Computed values

Lu3Ru2Pt [P4/mmm] was studied in MACE-MPA-0 (machine-learned potential) (remark: without LO-TO splitting), where its maximum zone-center phonon frequency (no LO-TO splitting) equals 146 cm-1.
Within PET-OMAD-S (machine-learned potential), AgCuCoSn [Pmmm] (remark: without LO-TO splitting) is found to have a maximum zone-center phonon frequency (no LO-TO splitting) of 219 cm-1.
DyAgSe2 [R-3m] was studied in MACE-MPA-0 (machine-learned potential) (remark: without LO-TO splitting), where its maximum zone-center phonon frequency (no LO-TO splitting) equals 152 cm-1.
A two-dimensional (2D) nanosheet of As2Se3 (ε_biax = -1.2% in plane) was studied in MACE-MPA-0 (machine-learned potential) (remark: without LO-TO splitting), where its maximum zone-center phonon frequency (no LO-TO splitting) equals 254 cm-1.
Within PBEsol, Zr8Mo [I4/mmm] (remark: without LO-TO splitting) is found to have a maximum zone-center phonon frequency (no LO-TO splitting) of 188 cm-1.
Within PBEsol, Ti2Ag5 [I4/mmm] (remark: without LO-TO splitting) is found to have a maximum zone-center phonon frequency (no LO-TO splitting) of 301 cm-1.
Within PET-OMat-S (machine-learned potential), Ti2MoRh [Fm-3m] (remark: without LO-TO splitting) is found to have a maximum zone-center phonon frequency (no LO-TO splitting) of 254 cm-1.
Pt7Co4 [P-1] was studied in PET-OMat-S (machine-learned potential) (remark: without LO-TO splitting), where its maximum zone-center phonon frequency (no LO-TO splitting) equals 200 cm-1.
Within SevenNet-l3i5 (machine-learned potential), LaFeAl2O6 [P4/mmm] (remark: not the ground state; without LO-TO splitting) is found to have a maximum zone-center phonon frequency (no LO-TO splitting) of 919 cm-1.
Within r²SCAN+D3(BJ), C10H24Cu2N4O8 [P-1] (4 GPa) (remark: not the ground state; without LO-TO splitting) is found to have a maximum zone-center phonon frequency (no LO-TO splitting) of 3217 cm-1.
C17H13F3O5S [P-1] was studied in CHGNet 0.3.0+D3(BJ) (machine-learned potential) (remark: without LO-TO splitting), where its maximum zone-center phonon frequency (no LO-TO splitting) equals 3172 cm-1.
Within PBEsol, Sr2ScInTe4 [P2/m] (remark: without LO-TO splitting) is found to have a maximum zone-center phonon frequency (no LO-TO splitting) of 200 cm-1.
Zr2CoPd3Ge3 [Amm2] was studied in SevenNet-l3i5 (machine-learned potential) (remark: doubtful: it relaxed to a cell whose proportions differ from the given one's by over 8%; without LO-TO splitting), where its maximum zone-center phonon frequency (no LO-TO splitting) equals 253 cm-1.
Within PBEsol, Sc6AsS4 [Cmcm] (remark: without LO-TO splitting) is found to have a maximum zone-center phonon frequency (no LO-TO splitting) of 401 cm-1.
Within MACE-MPA-0 (machine-learned potential), BaCu2O4 [I41/a] (remark: without LO-TO splitting) is found to have a maximum zone-center phonon frequency (no LO-TO splitting) of 550 cm-1.
KBaTeF [P4/nmm] was studied in PET-MAD-S 1.6+D3(BJ) (machine-learned potential) (remark: without LO-TO splitting), where its maximum zone-center phonon frequency (no LO-TO splitting) equals 266 cm-1.